Computed values

We ran DFT-r2SCAN on Sn2In2Au5AgPd10 (space group C2/m, no. 12) and found that its calculated band gap is 0.00 eV.
We ran DFT-r2SCAN on FeNi6Si (space group P4/mmm) and found that its volume per atom is 10.7 Å³ per atom.